Calculated properties

* SiH on NiSi(111) with mixed Ni/Si termination, in-plane cell area 1.16 nm²: r²SCAN+rVV10//rev-vdW-DF2 (remark: not checked against measurements) average formation energy per adsorbate at a coverage of 0.9 nm⁻², relative to gas-phase SiH$_4$ and H$_2$ -1.21 eV, average formation energy per adsorbate at a coverage of 2.6 nm⁻², relative to gas-phase SiH$_4$ and H$_2$ -1.22 eV, average formation energy per adsorbate at a coverage of 7.8 nm⁻², relative to gas-phase SiH$_4$ and H$_2$ -0.52 eV, average formation energy per adsorbate at a coverage of 10.4 nm⁻², relative to gas-phase SiH$_4$ and H$_2$ -0.41 eV, average formation energy per adsorbate at a coverage of 12.1 nm⁻², relative to gas-phase SiH$_4$ and H$_2$ -0.32 eV
* δ-Ni$_2$Si(100) slab (cell axes b < a < c) with Ni termination and a CHC adsorbate layer, in-plane cell area 1.05 nm²: rev-vdW-DF2 (remark: not checked against measurements; the surface itself rearranges) average formation energy per adsorbate at a coverage of 8.6 nm⁻², relative to gas-phase CH$_4$ and H$_2$ 3.63 eV
* an adlayer of acac on Al/Co-terminated CoAl(110), 1.6 nm² cell, acac: acetylacetonate: optB88-vdW//rev-vdW-DF2 (remark: not checked against measurements; at best metastable in rev-vdW-DF2) adsorbate formation energy, averaged over all adsorbates at 2.5/nm², with respect to CH$_4$(g), H$_2$O(g) and H$_2$(g) 3.48 eV
* an adlayer of CN on Co(0001), 0.85 nm² cell: RPBE//rev-vdW-DF2 (remark: not checked against measurements; at best metastable in rev-vdW-DF2) adsorbate formation energy, averaged over all adsorbates at 10.6/nm², with respect to CH$_4$(g), NH$_3$(g) and H$_2$(g) 3.50 eV, adsorbate formation energy, averaged over all adsorbates at 11.8/nm², with respect to CH$_4$(g), NH$_3$(g) and H$_2$(g) 3.66 eV